Task: estimate the HSE06+SOC result for the ZnS1−xSex (x = 0.5625)–MgS1−xSex (x = 0.5) heterointerface on a (110) MgS0.875Se0.125 substrate.
Answer: conduction band step from ZnS0.4375Se0.5625 to MgS0.5Se0.5 0.645 eV, valence band step from MgS0.5Se0.5 to ZnS0.4375Se0.5625 0.881 eV, calculated band gap of ZnS0.4375Se0.5625 2.349 eV and calculated band gap of MgS0.5Se0.5 3.875 eV

Q: What does HSE06+SOC give for Si/Si0.53125Ge0.4375Sn0.03125 on Si(001)?
A: The conduction band step from Si to Si0.53125Ge0.4375Sn0.03125 is 0.147 eV, the valence band step from Si0.53125Ge0.4375Sn0.03125 to Si is -0.578 eV, the calculated band gap of Si is 1.123 eV and the calculated band gap of Si0.53125Ge0.4375Sn0.03125 is 0.691 eV.

Q: What does HSE06+SOC give for AlAs/In0.375Ga0.625As0.1875P0.8125 on GaAs(001)?
A: The conduction band step from AlAs to In0.375Ga0.625As0.1875P0.8125 is 0.001 eV, the valence band step from In0.375Ga0.625As0.1875P0.8125 to AlAs is -0.206 eV, the calculated band gap of AlAs is 1.971 eV and the calculated band gap of In0.375Ga0.625As0.1875P0.8125 is 1.766 eV.

Task: estimate the HSE06+SOC result for the AlAs1−xSbx (x = 0.6875)–InxAl1−xAs (x = 0.75) heterointerface on a (110) InP substrate.
Answer: conduction band step from AlAs0.3125Sb0.6875 to In0.75Al0.25As -0.537 eV, valence band step from In0.75Al0.25As to AlAs0.3125Sb0.6875 0.258 eV, calculated band gap of AlAs0.3125Sb0.6875 1.180 eV and calculated band gap of In0.75Al0.25As 0.900 eV

Task: estimate the HSE06+SOC result for the AlxGa1−xAs (x = 0.5625)–AlAs heterointerface on a (001) In0.5Al0.5P substrate.
Answer: conduction band step from Al0.5625Ga0.4375As to AlAs -0.219 eV, valence band step from AlAs to Al0.5625Ga0.4375As 0.265 eV, calculated band gap of Al0.5625Ga0.4375As 1.933 eV and calculated band gap of AlAs 1.979 eV

Task: estimate the HSE06+SOC result for the GaAs1−xSbx (x = 0.875)–AlSb heterointerface on a (001) GaSb substrate.
Answer: conduction band step from GaAs0.125Sb0.875 to AlSb 0.592 eV, valence band step from AlSb to GaAs0.125Sb0.875 0.426 eV, calculated band gap of GaAs0.125Sb0.875 0.438 eV and calculated band gap of AlSb 1.456 eV

Task: estimate the HSE06+SOC result for the CdS1−xSex (x = 0.1875)–MgSe heterointerface on a (110) InP substrate.
Answer: conduction band step from CdS0.8125Se0.1875 to MgSe 1.218 eV, valence band step from MgSe to CdS0.8125Se0.1875 0.402 eV, calculated band gap of CdS0.8125Se0.1875 1.914 eV and calculated band gap of MgSe 3.533 eV

Task: estimate the a dielectric-dependent hybrid+SOC result for BiAlO3/La0.5Bi0.5AlO3 on BiAlO3(001) (remark: this method failed a lab check: barrier for electrons).
Answer: conduction band step from BiAlO3 to La0.5Bi0.5AlO3 0.637 eV